DFT results

| Formula | System | Theory | Remark | Internuclear distance of the carbon-hydrogen bond [Å] | Height above the topmost non-hydrogen atom of the adsorbate-free surface [Å] |
|---|---|---|---|---|---|
| dried amorphous SiO₂ substrate with exposed, strained silicon sites and 1.4 × 10¹⁴ free OH groups per cm² | C atom (in C4H10O3P; bonded to 2 H and 2 C; C-C 1.52 Å) of reacted BuPO3H2 (split into C4H10O3P (on Si) and H (on O)), coverage 0.69 × 10¹⁴ cm⁻² | r2SCAN+rVV10 | one small patch, and a learned potential made the glass; the surface is metastable, as it has a lower form; other products may be lower | 1.10 | 3.2 |
| bare amorphous InGaZnO4 | C atom (bonded to 2 H, C and Al; C-C 1.53 Å, C-Al 1.96 Å) of intact adsorbed AlEt3, coverage 0.86 per nm² | r2SCAN+rVV10 | one small patch, and a learned potential made the glass; at best metastable, as a reacted form is lower | 1.10 | 0.4 |